First-principles data

We ran DFT-LDA on perovskite BaTiO3 with 2 K for Ba and 1 O vacancy in 8 formula units (lowest arrangement found, stress-free, space group Cm, pseudocubic axes a ≤ b ≤ c) (remark: not checked against measurements) and found that its lattice constant a is 3.916 Å, its lattice constant b is 3.916 Å, its lattice constant c is 3.980 Å, its volume per formula unit is 61.03 Å³, its mean bond angle at the anions that join octahedra is 171.3 degrees and its largest deviation of a cell angle from 90° is 0.1 degrees.

When rock salt Al0.67Sc0.33N with Zn on 4.17% of the cation sites and O on 4.17% of the anion sites (stress-free, one quasi-random Al30Sc16Zn2N46O2 cell) is calculated with r2SCAN meta-GGA (remark: not checked against measurements), the lattice constant a is 4.230 Å.

We ran DFT-LDA on Li-Si codoped zincblende AlN with 4.17% and 8.33% of the cations replaced, respectively (fully relaxed Al42Si4Li2N48 supercell, one special quasi-random structure) (remark: not checked against measurements) and found that its lattice constant a is 4.331 Å.

When wurtzite-type ZnO containing Ce at 4.17% of cation sites and charge-balancing cation vacancies at 4.17% of cation sites (fully relaxed Zn44Ce2O48 supercell, one special quasi-random structure) is calculated with DFT-LDA (remark: not checked against measurements), the lattice constant a is 3.179 Å and the lattice constant c is 5.183 Å.

We ran DFT-LDA on perovskite BaZrO3 with 1 Mg for Zr and 1 W for Zr in 8 formula units (lowest arrangement found, stress-free, space group C2/m, pseudocubic axes a ≤ b ≤ c) (remark: not checked against measurements) and found that its lattice constant a is 4.111 Å, its lattice constant b is 4.111 Å, its lattice constant c is 4.128 Å, its volume per formula unit is 69.75 Å³, its mean bond angle at the anions that join octahedra is 172.4 degrees and its largest deviation of a cell angle from 90° is 0.1 degrees.

We ran DFT (PBEsol) on layered hexagonal AlN alloyed with Sr and Ge (8.33% and 8.33% of the cation sublattice, respectively), flat layers imposed (fully relaxed Al40Sr4Ge4N48 supercell, one special quasi-random structure) (remark: not checked against measurements) and found that its lattice constant a is 3.386 Å and its lattice constant c is 4.283 Å.

We ran DFT-LDA on SrTiO3 in the perovskite structure with 4 Ca and 4 Hf substituting for Sr and Ti, respectively, per 8 f.u. (SQS, no configurational averaging, zero stress, space group: P1, pseudocubic axes: a ≤ b ≤ c) (remark: not checked against measurements) and found that its lattice constant a is 3.900 Å, its lattice constant b is 3.906 Å, its lattice constant c is 3.913 Å and its volume per formula unit is 59.59 Å³.

When BePd3 (Cmcm, no. 63) is calculated with DFT (PBEsol), the lattice constant a is 2.827 Å, the lattice constant b is 9.6453 Å and the lattice constant c is 7.5028 Å.